Computed values

Sc3BiS6 [P2_1/m], temp. 300 K by r2SCAN -> lattice thermal conductivity 1.6 W/(m·K), kL (no isotope scattering) 1.6 W/(m·K), lattice contribution to the thermal conductivity with 100 nm grains 1.4 W/(m·K), lattice heat diffusivity 0.89 mm²/s, volumetric heat capacity at constant volume 1.80 MJ/(m³ K), Cv-weighted anharmonic phonon linewidth as % of frequency 3.1
CuScTe2 [C2/m] by r²SCAN + SOC (remark: The undoped crystal's own electrons and holes change the coefficient by 10 μV/K or more up to 10¹⁸ per cm³ at 300 K, up to 10¹⁹ at 600 K and up to 10²⁰ at 900 K, and the second set's often at heavier doping and lower temperature too. Those values hang on the gap, and on giving electrons and holes the same relaxation time. r2SCAN usually makes a gap too narrow. HSE06 gives these bands a gap of 0.48 eV) -> electrical conductivity per relaxation time σ/τ of the undoped material in its most conductive direction at room temperature 0.22 ×10¹⁸ per Ω m s, electrical conductivity per relaxation time σ/τ of the undoped material in its most conductive direction at 600 K 1.9 ×10¹⁸ per Ω m s, electrical conductivity per relaxation time σ/τ of the undoped material in its most conductive direction at 900 K 5.3 ×10¹⁸ per Ω m s, undoped conductivity-to-relaxation-time ratio in the second most conductive principal direction at room temperature 0.21 ×10¹⁸ per Ω m s, undoped conductivity-to-relaxation-time ratio in the second most conductive principal direction at 600 K 1.6 ×10¹⁸ per Ω m s, undoped conductivity-to-relaxation-time ratio in the second most conductive principal direction at 900 K 4.6 ×10¹⁸ per Ω m s
Sr4SbAsO [I4mm], positive charge carriers (holes) by r²SCAN + SOC -> Seebeck coefficient (1e+18 cm⁻³ doping, 300 K) 475 μV/K, Seebeck coefficient (1e+19 cm⁻³ doping, 300 K) 279 μV/K, Seebeck coefficient (1e+20 cm⁻³ doping, 300 K) 106 μV/K, Seebeck coefficient (1e+21 cm⁻³ doping, 300 K) 32 μV/K
GaAlP2O8 [C2] by r2SCAN (remark: signs depend on the cell's orientation) -> e14 -0.28 C/m², e16 -0.04 C/m², e21 -0.06 C/m², e22 -0.07 C/m², e23 0.07 C/m², e25 -0.29 C/m²
SrBiGaO4 [Cmcm], holes by HSE06 + SOC -> max. power factor/τ (T = 300 K) 32 ×10¹⁰ W/(m K² s), max. power factor/τ (T = 600 K) 83 ×10¹⁰ W/(m K² s), max. power factor/τ (T = 900 K) 120 ×10¹⁰ W/(m K² s)
Sr2RhO4 [I41/acd], at 600 K by r2SCAN -> median mean free path Λ of thermal energy carriers 9.0 nm, v_median of heat-carrying phonons 2.8 km/s, τ_median of heat-conducting phonons 3.1 ps
BiSb7Te12 [C2/m], positive charge carriers (holes) by HSE06 -> max. power factor/τ (T = 300 K) 17 ×10¹⁰ W/(m K² s), max. power factor/τ (T = 600 K) 38 ×10¹⁰ W/(m K² s), max. power factor/τ (T = 900 K) 57 ×10¹⁰ W/(m K² s)
Fe2SrOS2 [Pmmn] by r2SCAN -> Sr phonon band center 117 1/cm, Fe phonon band center 188 1/cm, O phonon band center 396 1/cm, S phonon band center 239 1/cm